| formula | case | theory | remark | result |
|---|---|---|---|---|
| regular Ge-Ge bond near the Ge(001)/GeO₂ interface (nitrided GeO₂) | 1.1 Å into the Ge from interface 2, total charge 0, reaction: Ge-Ge + H2 → Ge-H + H-Ge | HISS + transition-state theory with a kT/h prefactor | one path at one site in one model; not checked against measurements | order of magnitude, log10(k/s⁻¹), of the forward rate with zero-point vibrational energy correction at 125 °C -23.3; order of magnitude, log10(k/s⁻¹), of the forward rate with zero-point vibrational energy correction at 400 °C -8.3; zero-point-corrected log10 of the reverse reaction rate in s⁻¹ at 125 °C -13.7; zero-point-corrected log10 of the reverse reaction rate in s⁻¹ at 400 °C -2.6 |
| a Ge dangling bond (backed by two Ge and one O) near the interface of Al2O3 on Ge(001) | 0.3 Å into the Ge from interface 2, the lower (001) face of Ge against Al2O3, total charge +1, reaction: among the atoms of Ge-H + H in a bond of the channel, a step that breaks Ge-H, Ge-H, Ge-H and O-Al and forms Ge-H, Ge-Ge and O-H | HSE06 + transition-state theory with a kT/h prefactor | one path at one site in one model; a more direct path may be much lower; not checked against measurements | order of magnitude, log10(k/s⁻¹), of the forward rate with zero-point vibrational energy correction at 125 °C 9.6; order of magnitude, log10(k/s⁻¹), of the forward rate with zero-point vibrational energy correction at 400 °C 11.2; zero-point-corrected log10 of the reverse reaction rate in s⁻¹ at 125 °C -17.2; zero-point-corrected log10 of the reverse reaction rate in s⁻¹ at 400 °C -4.6 |
| a Si dangling bond (backed by two Si and one O) near the interface of SiO2 on Si0.75Ge0.25(001) strained to Si | 0.7 Å into the Si0.75Ge0.25 from interface 2, total charge -1, reaction: Si-H + H in a bond of the channel → bare Si + H2 | HSE06 + transition-state theory with a kT/h prefactor | one path at one site in one model; the bonds that change differ from those named; this method missed its lab check | order of magnitude, log10(k/s⁻¹), of the forward rate with zero-point vibrational energy correction at 125 °C 1.1; order of magnitude, log10(k/s⁻¹), of the forward rate with zero-point vibrational energy correction at 400 °C 6.2 |
| near-interfacial V_O in an amorphous HfO₂/In₃GaZn₂O₈ bilayer, both layers amorphous | 6.0 Å into the amorphous HfO2 from interface 2, total charge +2, reaction: H in the O vacancy + H on a nearby anion → the vacancy + H2 | r2SCAN + transition-state theory with a kT/h prefactor | one path at one site in one model; not checked against measurements | order of magnitude, log10(k/s⁻¹), of the forward rate with zero-point vibrational energy correction at 125 °C -7.8; order of magnitude, log10(k/s⁻¹), of the forward rate with zero-point vibrational energy correction at 400 °C 0.9; zero-point-corrected log10 of the reverse reaction rate in s⁻¹ at 125 °C 7.5; zero-point-corrected log10 of the reverse reaction rate in s⁻¹ at 400 °C 10.0 |